formula, system, method, remark, result
Ru self-diffusion along the coincidence interface of Ru(0001) with two sheets of graphene, "near-coincidence match of 13:16 surface cells, in-plane rotation 13.9°, misfit accommodated by straining graphene -1% and -1%", RPBE+D4, the same calculation in r2SCAN missed its lab check; an idealized interface; its dispersion energy is unsure; not relaxed in its magnetic state, "Ea along [2-1-10], with any defect formation energy included 3.22 eV; Ea along [01-10], with any defect formation energy included 3.22 eV; minimum activation energy over directions, referenced to bulk diffusion -2.49 eV"
in-plane H diffusion at the Rh(111)/TiN(111) coincidence interface (N-terminated TiN), "surface cell ratio 16:13, misorientation 13.9°, ε1 = -0.4% and ε2 = -0.4% in TiN", PBEsol, the same calculation in r2SCAN missed its lab check; an idealized interface, "Ea along [-101], with any defect formation energy included 0.41 eV; Ea along [1-21], with any defect formation energy included 0.41 eV; minimum activation energy over directions, referenced to bulk diffusion -0.08 eV; Qgb − Qv + E_seg (minimum over directions, E_seg < 0 for segregation) -0.09 eV"